Simulation summary

NbMoN [P4/nmm] was studied in MS-B86bl, where its DOS within ~0.2 eV of EF equals 0.294 states/eV per atom.